DFT results

With r2SCAN + SOC, we obtain for free holes in HfS4Sr2 in Pbam, #55 a highest power factor over relaxation time (with a coefficient of at least 100 microvolt per K, 300 K) of 4.2 ×10¹⁰ W/(m K² s).

With r2SCAN + SOC, we obtain for conduction-band electrons in Cu2O3Si in Imm2, #44 (remark: The undoped crystal's own electrons and holes change the coefficient by 10 μV/K or more up to 10¹⁸ per cm³ at 900 K, and the second set's often at heavier doping and lower temperature too. Those values hang on the gap, and on giving electrons and holes the same relaxation time. r2SCAN usually makes a gap too narrow. HSE06 gives these bands a gap of 2.34 eV) a highest power factor over relaxation time (300 K) of 3.3 ×10¹⁰ W/(m K² s), a highest power factor over relaxation time (600 K) of 9.0 ×10¹⁰ W/(m K² s) and a highest power factor over relaxation time (900 K) of 16 ×10¹⁰ W/(m K² s).

Calculations on conduction-band electrons in Ge3SnTe4 in Pmn21, #31 with r2SCAN + SOC (remark: The undoped crystal's own electrons and holes change the coefficient by 10 μV/K or more up to 10¹⁸ per cm³ at 600 K and up to 10¹⁹ at 900 K, and the second set's often at heavier doping and lower temperature too. Those values, of which some even have their sign reversed, hang on the gap, and on giving electrons and holes the same relaxation time. r2SCAN usually makes a gap too narrow. HSE06 gives these bands a gap of 0.64 eV) yield a highest power factor over relaxation time (with a coefficient of at least 100 microvolt per K, 300 K) of 25 ×10¹⁰ W/(m K² s).

With r2SCAN + SOC, we obtain for conduction-band electrons in δ-AlH3O3 a highest power factor over relaxation time (300 K) of 2.7 ×10¹⁰ W/(m K² s), a highest power factor over relaxation time (600 K) of 7.6 ×10¹⁰ W/(m K² s) and a highest power factor over relaxation time (900 K) of 14 ×10¹⁰ W/(m K² s).

Calculations on electrons in chalcopyrite CdSnP2 in I-42d with r2SCAN + SOC yield a highest power factor over relaxation time (300 K) of 1.1 ×10¹⁰ W/(m K² s), a highest power factor over relaxation time (600 K) of 4.0 ×10¹⁰ W/(m K² s) and a highest power factor over relaxation time (900 K) of 15 ×10¹⁰ W/(m K² s).

Calculations on conduction-band electrons in Ca2InO6Sb in P21/c, #14 with HSE06 + SOC yield a highest power factor over relaxation time (300 K) of 2.6 ×10¹⁰ W/(m K² s), a highest power factor over relaxation time (600 K) of 7.3 ×10¹⁰ W/(m K² s) and a highest power factor over relaxation time (900 K) of 13 ×10¹⁰ W/(m K² s).

Calculations on free holes in Al2SSe2 in Imm2, #44 with HSE06 + SOC yield a highest power factor over relaxation time (300 K) of 11 ×10¹⁰ W/(m K² s), a highest power factor over relaxation time (600 K) of 24 ×10¹⁰ W/(m K² s) and a highest power factor over relaxation time (900 K) of 32 ×10¹⁰ W/(m K² s).

Calculations on holes in Tl2SnAs2S6 in P-3 with r2SCAN + SOC (remark: The undoped crystal's own electrons and holes change the coefficient by 10 μV/K or more up to 10¹⁸ per cm³ at 900 K, and the second set's often at heavier doping and lower temperature too. Those values hang on the gap, and on giving electrons and holes the same relaxation time. r2SCAN usually makes a gap too narrow. HSE06 gives these bands a gap of 1.64 eV) yield a highest power factor over relaxation time (300 K) of 23 ×10¹⁰ W/(m K² s), a highest power factor over relaxation time (600 K) of 49 ×10¹⁰ W/(m K² s) and a highest power factor over relaxation time (900 K) of 62 ×10¹⁰ W/(m K² s).